Computed values

formula; symmetry; case; method; result
Mo3GeSi5(010); Imm2, orthorhombic; t_film = 14.4 Å; GGA-PBEsol; surface energy γ 3.02 J/m²
MgSeO4; I-4; (100) surface, 8.1 Å film; GGA-PBEsol; calculated lowest direct band-gap energy E_dir 3.934 eV
RhMg2Ca; Cmcm, orthorhombic; V_Ca^{×} center, 32-atom supercell; GGA-PBEsol; near-Fermi-level density of states (DOS, window half-width ≈ 0.4 eV) 0.472 states/eV per atom
Ni5Fe2(11-20); R-3m, rhombohedral; t_film = 6.1 Å; r²SCAN; "near-Fermi-level density of states (DOS, window half-width ≈ 0.2 eV) 0.950 states/eV per atom; degree of spin polarisation around EF -67.02 %; largest local magnetic moment (spin contribution) 3.248 Bohr magnetons"